Computed values

With r²SCAN, we obtain for an In atom (bonded to 5 O; 2.84 Å from the defect) at interstitial H (charge +1; as a hydroxyl; nearest metals Ga at 2.3 Å, In at 2.8 Å, In at 2.9 Å, In at 3.2 Å and In at 3.3 Å) in amorphous InGaZnO4 of low density (5.53 g/cm³) (remark: not checked against measurements; a learned potential made the glass; without the cell's charged background, about 0.2 eV higher per unit of positive charge; with the core hole its sign may differ) an In 1s binding energy shift in the initial-state approximation, relative to the In mean in the pristine film of 0.28 eV and an initial-state ΔBE(In 1s) vs. the same atom without the defect of 0.29 eV.